Computed values

compound, symmetry, case, functional, remark, surface energy [J m⁻²]
Zn3Se2Te, Cc, "(010) surface plane, 18.4 Å thick film", r²SCAN+D4, -, 0.45
Ba4AgGe, C2/c, "(001) surface plane, 6.2 Å thick film", r²SCAN+SOC, doubtful: it includes the strain energy of another functional's geometry, 0.26
AlNbO4, C2/c, "(010) surface plane, 15.1 Å thick film", r2SCAN meta-GGA, -, 1.68
BaMg2As2, I4/mmm, "(100) surface plane, 17.2 Å thick film", HSE06 hybrid DFT, -, 0.92
RuPdGa2, P4/mmm, "(110) surface, 6.5 Å film", HSEsol, doubtful: it includes the strain energy of another functional's geometry, 1.75
Sr5CaO6, C2/m, "(010) surface plane, 5.4 Å thick film", r²SCAN+D3(BJ), -, 1.58
Al6AsSb5, C2, "(100) surface plane, 19.3 Å thick film", PET-MAD-S 1.6 (machine-learned potential), -, 0.65
HfTi4MoN6, C2/m, "(100) surface, 9.1 Å film", r2SCAN meta-GGA, -, 2.62
Y5PtTe4, I4/mmm, "(110) surface plane, 8.9 Å thick film", PET-OMat-S (machine-learned potential), -, 0.43
TaW6, I4/mmm, "(101) surface, 9.4 Å film", r²SCAN+SOC, -, 4.22
TaSiC2, Cm, "(010) surface plane, 4.9 Å thick film", r2SCAN meta-GGA, -, 2.01
Mn2Ga5, P4/mbm, "(100) surface, 13.0 Å film", r2SCAN meta-GGA, -, 1.07
ZrIrCoZn, F-43m, "(110) surface plane, 4.3 Å thick film", r2SCAN meta-GGA, -, 1.90
CoCuSn2, P-6m2, "(11-20) surface, 4.0 Å film", HSE12s, doubtful: it includes the strain energy of another functional's geometry, 1.07
BaNi3, R-3m, "(11-20) surface plane, 4.1 Å thick film", DFT (PBEsol), -, 1.41
BaMo3Te3, P63/m, "(0001) surface plane, 4.6 Å thick film", PET-MAD-S 1.6 (machine-learned potential), -, 0.76
SrSb2, P21/m, "(010) surface plane, 13.0 Å thick film", HSE06 hybrid DFT, doubtful: it includes the strain energy of another functional's geometry, 0.54
MgCd2Se3, C2/m, "(110) surface plane, 11.2 Å thick film", DFT (PBEsol), -, 0.46
Fe3Si4, C2/m, "(010) surface plane, 7.2 Å thick film", HSE06 hybrid DFT, doubtful: it includes the strain energy of another functional's geometry, 1.63
AgCu9, Pmmm, "(110) surface, 8.3 Å film", r2SCAN meta-GGA, -, 1.43
NbIr, P21/m, "(001) surface plane, 14.6 Å thick film", DFT (PBEsol), -, 2.47
ZrTaC, C2/m, "(110) surface plane, 6.1 Å thick film", DFT (PBEsol), -, 2.96
HfPo, P63/mmc, "(11-20) surface, 7.4 Å film", PET-MAD-S 1.6 (machine-learned potential), -, 0.69
Li2MgTiO4, I-4m2, "(100) surface plane, 4.0 Å thick film", DFT (PBEsol), -, 0.66